Calculations on the point defect O$_\text{N}$ (next to 2 Hf and 4 Zr) in ordered Hf$_{0.5}$Zr$_{0.5}$N (P4/mmm) (doped at 1 in 16, biaxially strained by +1% in the (001) plane) with SevenNet-l3i5 (machine-learned potential) yield an energy of substitution of -1.27 eV. With PET-OMat-S (machine-learned potential), we obtain for the point defect In$_\text{Zn}$ in zinc-blende ZnO (1 of 16 replaced) an energy of substitution of 0.81 eV. Calculations on the point defect Zn$_\text{Au}$ in CaAu$_2$Cd (Fm$\bar{3}$m) (1 of 16 replaced) with r2SCAN yield an energy of substitution of 0.80 eV. Calculations on the point defect Ga$_\text{Ge}$ in rutile germanium dioxide (P4$_2$/mnm) (1 of 8 replaced) with LDA (remark: doubtful: it includes the strain energy of another functional's geometry) yield an energy of substitution of 0.91 eV.